Simulation summary

Calculations on Ge substituting for C (next to 3 Ta and 3 Ti) in Ta3Ti2V2C7 (R-3m) (14.3% Ge) with HSEsol yield a DOS within ~0.4 eV of E_F of 0.318 states/eV per atom.

With SevenNet-l3i5 (machine-learned potential), we obtain for FePt4Zn (P4/mmm, #123) a volume of 14 Å^3/atom.

With r2SCAN meta-GGA, we obtain for the (010) facet of MgLa3Pt2AuIn2 (Amm2, #38) (13.2 Å film) an avg. NN distance r_NN of 2.886 Å, a height difference between the highest and lowest nuclei in the film of 11.95 Å and a smallest interatomic separation of 2.720 Å.

Calculations on Cu3AgCd2Ge2S2Te6 (P1, #1) with r2SCAN meta-GGA yield a formation enthalpy of -0.3 eV/atom.

With HSE06+D3(BJ), we obtain for Sb replacing S (SbS) (site 1 of 6) in BiAs3S6 (P21/m, #11) (1 in 24) a calculated largest spacing between adjacent energy levels near the Fermi level of 0.870 eV and a calculated HOMO-LUMO gap of 0.000 eV.

Calculations on the (10-10) facet of Cs2SrMnBr6 (P-3m1, #164) (13.3 Å film) with SOGGA yield a max. atomic spin moment m_s of 4.415 Bohr magnetons.

Calculations on a neutral Co vacancy in CoAgCu6 (P4/mmm) (32-atom cell, from the pure elements) with DFT (PBEsol) yield a formation energy of 0.7 eV.

With optB88-vdW, we obtain for Co3Cu4 (R3, #146) (remark: doubtful: it includes the strain energy of another functional's geometry) a formation enthalpy of 0.1 eV/atom.